DFT results

DFT-r2SCAN predicts that the (110) surface of SrLaO2(O2) (Cm) (ending in O over O and Sr and, on the other side, ending in La over O) has a mean surface energy γ of 0.90 J/m² and a mean tensile surface stress τ (in-plane average) of 0.1 N/m. r2SCAN+rVV10 gives a (111)-oriented As7In8Sb surface (F-43m, #216) (outermost layer 4 In, subsurface SbAs3 and, on the other side, outermost layer 4 As, subsurface In) a mean surface energy γ of 1.03 J/m² and a mean tensile surface stress τ (in-plane average) of 0.2 N/m. DFT-r2SCAN gives the (0001) surface of YCo5 (P6/mmm) (ending in 3 Co over YCo2 and, on the other side, ending in YCo2 over 3 Co) a mean surface energy γ of 2.24 J/m² and a mean tensile surface stress τ (in-plane average) of 0.4 N/m. DFT-r2SCAN gives a (111)-oriented Cu2OTi4 surface (Fd-3m, #227) (outermost layer 3 Ti, subsurface TiO3 and, on the other side, outermost layer 3 Cu, subsurface 3 Ti) a mean surface energy γ of 2.09 J/m² and a mean tensile surface stress τ (in-plane average) of 2.3 N/m.